Simulation summary

Q: What does HISS give for interstitial O next to interstitial O in beta-Si3N4 [P63/m] (net spin 1 μB at charge -1 and 0 μB at charge -2) (remark: such values missed their lab check)?
A: The Franck–Condon shift d_FC in charge state -1, from the geometry of charge state -2 is 1.70 eV, the S (q = -1, from the q = -2 geometry) is 40, the effective phonon energy ħΩ in charge state -1, along the -1/-2 configuration coordinate is 39 meV, the Franck–Condon shift d_FC in charge state -2, from the geometry of charge state -1 is 1.61 eV, the S (q = -2, from the q = -1 geometry) is 35 and the effective phonon energy ħΩ in charge state -2, along the -1/-2 configuration coordinate is 43 meV.

Task: estimate the r²SCAN on HSE06 geometries result for Al on Hf's site next to F on O's site in HfZrO4 [Pc] (polar orthorhombic phase, Hf and Zr in alternate (001) planes, charge +1, spin 1/2, on the O site with 2 Hf and 1 Zr at a mean 2.11 Å, about C1 symmetry, nucleus: O with 1 Al at 1.96 Å, 1 Zr at 2.43 Å and 1 Hf at 2.46 Å, with the most spin) (remark: a lower, rearranged state exists; in a test radical the isotropic part was over 25% off the all-electron value).
Answer: isotropic ¹⁷O hyperfine constant A_iso -104 MHz and ¹⁷O anisotropic HFCC A_aniso (A∥ = A_iso + 2A_aniso) -123 MHz

Q: What does r²SCAN+rVV10 give for Cr-doped wurtzite GaN with Cr on 16.7% of cation sites (stress-free, Ga40Cr8N48 SQS supercell, one configuration)?
A: The density is 5.900 g/cm3.

Task: estimate the r²SCAN with HSE06 band edges result for a Ce-on-Ta substitution in ferroelectric LiO3Ta (remark: less sure for a partly filled d or f shell; the host's gap is unsure; not checked against measurements).
Answer: (+1/+3) level relative to the valence band maximum 1.03 eV, (+1/+3) level's depth below the conduction band minimum 4.40 eV, (-1/+1) level relative to the valence band maximum 1.13 eV, (-1/+1) level's depth below the conduction band minimum 4.30 eV, (-2/-1) level relative to the valence band maximum 4.34 eV and (-2/-1) level's depth below the conduction band minimum 1.10 eV